Simulation summary

perturbation theory for the dielectric response (r2SCAN) gives BaSc2Te4 in Pnma an electronic permittivity behind the polarons of 9.42. perturbation theory for the dielectric response (r2SCAN) gives Zn$_{2}$SiSe$_{4}$ in I-4 an electronic permittivity behind the polarons of 6.57. r2SCAN meta-GGA gives skutterudite Ge$_{3}$Ir$_{2}$S$_{3}$ an electronic permittivity behind the polarons of 12.06 and a static permittivity behind the polarons of 16.9. perturbation theory for the dielectric response (r2SCAN) gives marshite (copper(I) iodide) an electronic permittivity behind the polarons of 5.76. perturbation theory for the dielectric response (r2SCAN) gives K$_{2}$Se$_{3}$ (potassium triselenide) in Cmc2$_{1}$ an electronic permittivity behind the polarons of 5.77. perturbation theory for the dielectric response (r2SCAN) predicts that BiI2Br in C2/m has an electronic permittivity behind the polarons of 6.27. perturbation theory for the dielectric response (r2SCAN) gives Ba$_{3}$SbBr$_{3}$ in Pm-3m an electronic permittivity behind the polarons of 4.59. perturbation theory for the dielectric response (r2SCAN) predicts that Rb$_{2}$ZnS$_{2}$ in Ibam has an electronic permittivity behind the polarons of 3.63. perturbation theory for the dielectric response (r2SCAN) gives Zn$_{2}$AlAsSe$_{2}$ in Imm2 an electronic permittivity behind the polarons of 7.01. perturbation theory for the dielectric response (r2SCAN) predicts that defect chalcopyrite mercury gallium selenide has an electronic permittivity behind the polarons of 7.61. perturbation theory for the dielectric response (r2SCAN) predicts that Li$_{2}$CaS$_{2}$ in P-3m1 has an electronic permittivity behind the polarons of 4.10. perturbation theory for the dielectric response (r2SCAN) predicts that Li$_{2}$PbS$_{2}$ in P-3m1 has an electronic permittivity behind the polarons of 6.27. perturbation theory for the dielectric response (r2SCAN) gives NaSnBr3 (sodium tin bromide) in No. 161 an electronic permittivity behind the polarons of 4.13. perturbation theory for the dielectric response (r2SCAN) predicts that KScSeS in R3m has an electronic permittivity behind the polarons of 5.52. perturbation theory for the dielectric response (r2SCAN) gives NaCaP in F-43m an electronic permittivity behind the polarons of 5.36. r2SCAN meta-GGA gives NaZnP in P4/nmm an electronic permittivity behind the polarons of 7.86 and a static permittivity behind the polarons of 15.7. r2SCAN meta-GGA gives CaBe$_{2}$N$_{2}$ in I4/mcm an electronic permittivity behind the polarons of 4.77 and a static permittivity behind the polarons of 14.0. perturbation theory for the dielectric response (r2SCAN) predicts that 2H-lead iodide in P-3m1 has an electronic permittivity behind the polarons of 5.66. perturbation theory for the dielectric response (r2SCAN) gives LiCaP in Pnma an electronic permittivity behind the polarons of 7.30. perturbation theory for the dielectric response (r2SCAN) predicts that Be$_{2}$AlAsSe$_{2}$ in Imm2 has an electronic permittivity behind the polarons of 6.43. perturbation theory for the dielectric response (r2SCAN) gives LiSrP in P6$_{3}$/mmc an electronic permittivity behind the polarons of 6.97. perturbation theory for the dielectric response (r2SCAN) predicts that CaY2Te4 in Fd-3m has an electronic permittivity behind the polarons of 6.03. perturbation theory for the dielectric response (r2SCAN) predicts that Cd$_{2}$SnSe$_{4}$ in I-4 has an electronic permittivity behind the polarons of 7.05. perturbation theory for the dielectric response (r2SCAN) predicts that BiI$_{2}$Cl in C2/m has an electronic permittivity behind the polarons of 5.89. perturbation theory for the dielectric response (r2SCAN) gives KMgP in P4/nmm an electronic permittivity behind the polarons of 5.34. perturbation theory for the dielectric response (r2SCAN) predicts that CdSb2O4 in C2/m has an electronic permittivity behind the polarons of 4.86. perturbation theory for the dielectric response (r2SCAN) predicts that Mg$_{2}$P$_{2}$Se$_{6}$ in P-31m has an electronic permittivity behind the polarons of 5.95. perturbation theory for the dielectric response (r2SCAN) predicts that Rb$_{2}$PoBr$_{6}$ in I4/m has an electronic permittivity behind the polarons of 3.76. perturbation theory for the dielectric response (r2SCAN) gives Sr$_{2}$MgP$_{2}$ in Ibam an electronic permittivity behind the polarons of 6.89.